Computed values

monoclinic Ga2S3 (Cc), (010) surface, 13.1 Å film by GGA-PBE -> EA 4.44 eV
TaMoS2Se2 (#156), bismuth substitutional on selenium (Bi_{Se}) (next to 3 Mo), substitution level 1/8 by DFT-LDA (remark: doubtful: it includes the strain energy of another functional's geometry) -> substitution energy 1.89 eV
Fe (Fd-3m), (001) surface, 4.4 Å film by GGA-PBE -> ⟨dNN⟩ 2.341 angstrom, slab thickness d between the centres of the outermost atoms 3.347 angstrom, closest atom–atom distance 2.202 angstrom
chalcopyrite AgGaS2 (I-42d), (110) surface, 8.0 Å film by PBE+D3(BJ) -> calculated energy band gap 1.81 eV; vs experiment: bulk AgGaS2 (chalcopyrite, I-42d): band gap = 2.7 eV (298 K)
10H-PbI2 (P3m1), sheet, 1 layer by r2SCAN+D3(BJ) -> ΔHf -0.93 eV/atom
MnP-type PdGe (Pnma), (010) surface, 3.6 Å film by GGA-PBE -> mean density of states in a window of roughly ±0.4 eV centred on EF 0.508 states/eV per atom
In2O3 (#160), cerium substitutional on indium (Ce_{In}) (5-fold site), substitution level 1/14 by PET-OMat-S+D3(BJ) (machine-learned potential) -> substitution energy -4.10 eV
Cd2ZnTe3 (#44), (1 0 0) surface plane, slab thickness = 8.9 Å by HSE06@PBE -> EA 3.48 eV